| compound | case | functional | remark | result |
|---|---|---|---|---|
| amorphous oxide with a metal composition of In:Ga:Zn = 1:1:2 | O atom (bonded to 3 In and 1 Zn at 2.02 to 2.17 Å), defect-free quenched configuration #2 | LAK on r2SCAN geometries | such values missed their lab check; a learned potential made the glass | ¹⁷O quadrupolar coupling constant C_Q -0.89 MHz |
| amorphous In-Zn-O with In:Zn = 1:1 | O atom (bonded to 1 In and 3 Zn; 2.62 Å from the defect) at an O vacancy holding two H (charge +2; as one H on metal and a hydroxyl; the missing O was bonded to 3 In and 1 Zn; nearest metals Zn at 1.9 Å, In at 2.2 Å, In at 2.2 Å, In at 2.7 Å and Zn at 3.3 Å) | r2SCAN meta-GGA | such values missed their lab check; a learned potential made the glass; the structure isn't a minimum in HSE06 | ¹⁷O quadrupolar coupling constant C_Q -2.29 MHz; EFG asymmetry parameter η 0.54 |
| amorphous phase of InGaZnO4 (3 K/ps quench) | O atom (bonded to 2 In, 1 Ga and 1 Zn at 1.89 to 2.43 Å), defect-free quenched configuration #2 | LAK on r2SCAN geometries | such values missed their lab check; a learned potential made the glass | ¹⁷O quadrupolar coupling constant C_Q 2.70 MHz |
| amorphous oxide with a metal composition of In:Ga:Zn = 1:1:4 | O atom (neighbours Zn at 1.92 Å (which has 4 O), Zn at 2.00 Å (4 O), Zn at 2.01 Å (4 O), Zn at 2.05 Å (4 O); 2.42 Å from the defect) at an O vacancy (charge +2; the missing O was bonded to 1 Ga and 3 Zn; nearest metals Zn at 2.2 Å, Zn at 2.4 Å, Ga at 2.4 Å, Zn at 2.6 Å and Ga at 3.1 Å) | HSE06 on r2SCAN geometries | such values missed their lab check; a learned potential made the glass | ¹⁷O quadrupolar coupling constant C_Q -1.47 MHz; EFG asymmetry parameter η 0.43 |
| amorphous form of Ga2O3 | O atom (bonded to 3 Ga; 3.27 Å from the defect) at an O vacancy (charge 0; the missing O was bonded to 3 Ga; nearest metals Ga at 1.5 Å, Ga at 1.6 Å, Ga at 2.2 Å, Ga at 3.4 Å and Ga at 3.5 Å) | HSE06 on r2SCAN geometries | such values missed their lab check; a learned potential made the glass | ¹⁷O quadrupolar coupling constant C_Q 4.85 MHz |
| amorphous oxide with a metal composition of In:Ga:Zn = 2:1:1 | O atom (bonded to 3 In and 1 Zn; 3.42 Å from the defect) at an O vacancy holding one H (charge +1; as H on metal; the missing O was bonded to 4 In; nearest metals In at 2.0 Å, In at 2.3 Å, In at 2.5 Å, In at 2.7 Å and In at 3.6 Å) | r2SCAN meta-GGA | such values missed their lab check; a learned potential made the glass | ¹⁷O quadrupolar coupling constant C_Q -3.97 MHz; EFG asymmetry parameter η 0.41 |
| amorphous oxide with a metal composition of In:Ga:Zn = 10:1:1 | O atom (bonded to 4 In; 3.57 Å from the defect) at an O vacancy holding one H (charge +1; as H on metal; the missing O was bonded to 3 In; nearest metals In at 2.1 Å, In at 2.3 Å, In at 2.4 Å, In at 2.9 Å and Zn at 3.2 Å) | r2SCAN meta-GGA | such values missed their lab check; a learned potential made the glass | ¹⁷O quadrupolar coupling constant C_Q 1.46 MHz; EFG asymmetry parameter η 0.19 |
| amorphous In-Ga-O with In:Ga = 1:1 | O atom (bonded to 1 In and 2 Ga; 3.71 Å from the defect) at an O vacancy holding two H (charge +2; as one H on metal and a hydroxyl; the missing O was bonded to 1 In and 2 Ga; nearest metals In at 2.0 Å, Ga at 2.2 Å, Ga at 2.2 Å, Ga at 3.2 Å and In at 3.3 Å) | LAK on r2SCAN geometries | such values missed their lab check; a learned potential made the glass; the structure isn't a minimum in HSE06 | ¹⁷O quadrupolar coupling constant C_Q 3.74 MHz |